With DFT-LDA, we obtain for ordered SnS0.5Se1.5 in Cm, monoclinic a calculated smallest direct gap of 0.849 eV. Calculations on a phosphorus dopant on an arsenic site (P_As) (site 2 of 2) in ordered Na0.5Li0.5FeAs in P4mm, tetragonal (sublattice concentration 1/8) with DFT (PBEsol) yield a density of states within about 0.4 eV of the Fermi level of 0.594 states/eV per atom. With DFT (PBE), we obtain for Zn substituting for Al (site 2 of 3) in In3Al3PAs5 in P3m1 (1 in 9) (remark: doubtful) a substitution energy of 0.86 eV. Calculations on a (10-10) thin film of GaZnAu (around 12 Å in thickness, indices relative to the ordered structure's axes, outermost Au exchanged for Cu) with r2SCAN meta-GGA yield a density of states within about 0.2 eV of the Fermi level of 0.362 states/eV per atom. With optB88-vdW, we obtain for ordered GaTe0.5Se0.5 in P63mc, hexagonal an electron effective mass of 0.08 m_e. Calculations on a neutral H interstitial in hexagonal LaCl3 in P63/m (24-atom cell) with DFT (PBE) (remark: doubtful) yield a net spin moment of the cell of 0.237 μB and a largest spin moment on one atom of 0.076 μB. With PBE+D3(BJ), we obtain for neutral bromine on the lead site (Br_Pb) (next to 3 Br and 3 I) in ordered PbBr0.5I1.5 in P3m1, trigonal (24-site supercell) a mean outward shift of the defect site's first shell of neighbours of 0.266 Å and a largest shift of a host atom of 1.769 Å. With DFT (PBE), we obtain for a (11-20)-oriented surface of MoSnSrO6 in P312, trigonal (5.3-Å-thick slab) (remark: doubtful: it includes the strain energy of another functional's geometry) a surface energy of 0.68 J/m2. Calculations on the neutral hafnium self-interstitial (Hf_i) in NbHf3O8 in Pmm2, orthorhombic (24-atom supercell, referenced to the pure elements) with MACE-MPA-0 (machine-learned potential) yield a formation energy of 4.54 eV. Calculations on a (11-20)-oriented surface of Zn3SSe2 in P3m1, trigonal (4.0-Å-thick slab) with HSE06@PBE yield a calculated smallest direct gap of 3.550 eV. With DFT (PBEsol), we obtain for a (001)-oriented surface of anatase-type ZrO2 (10.7-Å-thick slab) an ionization potential of 5.99 eV. Calculations on YOBr in P4/nmm, tetragonal with SevenNet-0 (machine-learned potential) yield a volume of 23.3 Å³/atom.